Calculated properties

Crystal & Symmetry & System & Theory & Remark & Result \\
\hline
aqueous conversion of [VO2(C2H3O2)(OH)]⁻ (tetrahedral, singlet, ligand bound by 1 carboxyl O) to [VO2(C2H3O2)(OH)]⁻ (trigonal bipyramidal, singlet, ligand bound by 2 carboxyl O) & - & ligand, in any protonation state: acetate & LC-ωPBE-D3(BJ)/SMD//B3LYP-D4 with no outer waters & not checked against measurements & ΔG⦵ at 25 °C 8.0 kJ mol⁻¹ \\
gas-phase dissociation [AlMe2(OiPr)]2 → AlMe2(OiPr) + AlMe2(OiPr) & - & - & r2SCAN-D4//ωB97X-D3(BJ) & not checked against measurements & bond dissociation energy at 0 K 2.61 eV \\
amorphous SiO2 with 4.1 OH per nm² & - & RuO4 adsorbed on a full inhibitor layer of HCOOH (bound by HCOOH + OH* → CHO2* + H2O; 4.1 per nm²), less one molecule per cell,, 1.45 nm² cell & transition-state theory on rev-vdW-DF2//r2SCAN+rVV10 & not checked against measurements; one patch of a glass that a learned potential made; the slab has a lower form; with estimated vibrations & Arrhenius activation energy E_a,des for desorption of the intact molecule, T = 250 °C 0.38 eV; log10 of the molecular desorption rate constant in s⁻¹ at 150 °C 10.9; log10 of the molecular desorption rate constant in s⁻¹ at 250 °C 11.7; log10 of the molecular desorption rate constant in s⁻¹ at 350 °C 12.3 \\
amorphous In-Zn-O with In:Zn = 1:1 & - & H atom (neighbours Zn at 1.69 Å (which has 3 O), In at 1.84 Å (5 O); nearest O at 2.45 and 2.54 Å) at interstitial H (charge -1; as H on metal; nearest metals Zn at 1.7 Å, In at 1.8 Å, Zn at 2.5 Å, In at 2.8 Å and Zn at 3.3 Å) & LAK on r2SCAN geometries & such values missed their lab check, which had only other elements; a learned potential made the glass; usually not the lowest form at this charge & ²H quadrupole coupling constant C_Q 0.082 MHz; η_Q 0.06 \\
the aqueous conversion of C6H6O7²⁻ (singlet, closed by a hydrogen bond from an acidic OH to another of its oxygens, protonated at alcohol O and carboxyl O) to C6H6O7²⁻ (singlet, protonated at alcohol O and carboxyl O) & - & ligand, in any protonation state: citrate & LC-ωPBE-D3(BJ)/SMD//B3LYP-D4 with no outer waters & not checked against measurements & ΔG⦵ at 25 °C 26.5 kJ mol⁻¹ \\
beta-trisilicon tetranitride & - & Al-vacancy pair (AlSi–VN), charge 0, on the N site with 3 Si at 1.73 Å, atom: N with 2 Si at 1.69 to 1.70 Å and 1 Al at 1.81 Å, 1.8 Å from the defect & HSE06 ΔSCF on r2SCAN geometries & such values missed their lab check & N 1s core-level shift relative to the same site in the perfect crystal -0.73 eV; N 1s XPS chemical shift vs. the mean of all nitrogen sites in the defect-free crystal -0.63 eV \\
the reaction AlI3* + NiCl2* → AlClI3* + NiCl* on Al/Ni-terminated NiAl(110) & - & - & RPBE//rev-vdW-DF2 & close to its periodic image, so may depend on the cell's size; only an estimate, as no saddle converged; further bonds break past the saddle & activation energy relative to the separately adsorbed reactants 0.83 eV \\
isolated Ru atom on substrate-free single-layer h-BN with a 21.8° misorientation tilt boundary of pentagons and heptagons having homonuclear N-N bonds & - & - & HSE06+rVV10 on r2SCAN+rVV10 geometries & not checked against measurements; the highest hop lies on one face, not in the crossing & crossing barrier from the upper face to the lower face, with the landed adatom as initial state 1.35 eV; energy barrier for penetration through the sheet from below, measured from the landing site 2.06 eV \\
ZB gallium(III) arsenide & - & substitutional F on the As site (FAs), charge-neutral defect, F relaxed from the lattice site to an interstitial-like position next to a vacancy & HSE06 (partly with r2SCAN force constants) + T-matrix and Boltzmann transport & the same calculation in r2SCAN missed its lab check & κ_L at room temperature with 1 × 10¹⁷ defects/cm³ 46.1 W/m·K; phonon thermal conductivity at room temperature and a defect density of 1 × 10¹⁸ cm⁻³ 45.2 W/m·K; phononic thermal conductivity at room temperature with 1 × 10¹⁹ defects per cubic centimetre 38.8 W/m·K; lattice thermal conductivity (LTC) with 1 × 10^20 defects/cm^3 at room temperature 20.6 W/m·K; κ_L at room temperature with 1 × 10²¹ defects/cm³ 7.41 W/m·K \\
polar orthorhombic hafnium dioxide & Pca21 & substitutional Mo on the Hf site (MoHf) & r2SCAN meta-GGA & - & Q_Bader(Mo), q = -4 0.85 e \\
the reaction RuCl(CO)2* → Ru(CO)2* + Cl* on Al-terminated RuAl(100) & - & - & rev-vdW-DF2 & - & r(Ru···Cl) of the scissile bond in the transition structure 3.25 Å; TS imaginary mode frequency with a frozen slab (absolute value) 74 cm⁻¹; q_Bader(ads) at the TS -2.53 e; ZPE correction to the forward barrier -0.01 eV \\
am-Ga2O3 & - & Ga atom (bonded to 5 O; 3.96 Å from the defect) at an O vacancy (charge +2; the missing O was bonded to 3 Ga; nearest metals Ga at 2.3 Å, Ga at 2.4 Å, Ga at 2.7 Å, Ga at 3.0 Å and Ga at 3.3 Å) & r2SCAN meta-GGA & such values missed their lab check; a learned potential made the glass & ⁷¹Ga C_Q -21.3 MHz; η_Q 0.59 \\